DFT results

## In<sub>2</sub>TeS (space group Pmn2<sub>1</sub>)
r²SCAN results
remark: doubtful: it relaxed to a cell whose proportions differ from the given one's by over 8%
formation enthalpy: -0.5 eV atom⁻¹

## PbSO (space group P213)
SevenNet-0 (machine-learned potential) results
θ<sub>D</sub> from the mean sound velocity: 114.3 K